DFT results

Calculations on a (101) film of intermetallic Ti$_{2}$Ni (about 14 Å thick ({310} on the underlying cubic axes), with Zr for the outermost Ti) with hybrid DFT (HSE06) yield a computed band gap of 0.00 eV.
With DFT-LDA, we obtain for calcium palladium aluminum germanide (Ca$_{3}$PdAl$_{3}$Ge$_{2}$) (P$\bar{6}$2m) a mean atomic volume of 19.4 Å³/atom.
With SevenNet-0 (machine-learned potential), we obtain for LaPrAg2O5 (Cm) a mean atomic volume of 15.5 Å³/atom.
Calculations on ClInO$_{4}$Sb$_{2}$ (P4/mmm) with rMS-RPBEl yield a median optical transition energy E$_{med}$ of 6.079 eV.
With PET-OMAD-S (machine-learned potential), we obtain for the (001) face of intermetallic LaPdSn$_{2}$ (Cmcm) (4.6 Å film) a surface formation energy of 0.80 J/m².
Calculations on a V$_{\mathrm{N}}$[0] center (next to 3 Al and 1 Ga) in yttrium gallium aluminum nitride (YGaAl$_{6}$N$_{8}$) (P$\bar{4}$2m) (32-atom cell) with DD-RSH-CAM (remark: doubtful) yield a computed largest energy gap near the Fermi level of 2.321 eV and a net spin magnetization integrated over the cell of 1 μB.
Calculations on a Cl$_{\mathrm{Te}}$ center in ordered CdS$_{0.75}$Te$_{0.25}$ (Cm) (1 in 4) with DFT (r2SCAN) yield an energy of substitution of -0.08 eV.
Calculations on a (100)-oriented surface of DyRh2Si2 (I4/mmm) (4.0 Å slab) with DFT (r2SCAN) (remark: doubtful: the cells may be in different spin or electronic states, so their differences needn't come from the stated change) yield a surface formation energy of 1.93 J/m².
Calculations on the (110) face of francium rubidium manganese fluoride (FrRbMnF$_{6}$) (F$\bar{4}$3m) (12.5 Å film) with hybrid DFT (HSE06) yield an ionisation energy of 9.20 eV.
Calculations on the (001) face of lanthanum cobalt boride (LaCo$_{4}$B$_{4}$) (P4$_{2}$/n) (5.6 Å film) with hybrid DFT (HSE06) yield an E$_{vac}$ − E$_{F}$ of 3.84 eV.
With DFT-LDA, we obtain for a sheet of BrHSZr (R3m) (4 layers) (remark: doubtful) an ionisation energy of 6.81 eV.
Calculations on ClCuIO$_{2}$Sr$_{2}$ (I4mm) with DFT (PBEsol) yield a bulk modulus K of 38 GPa.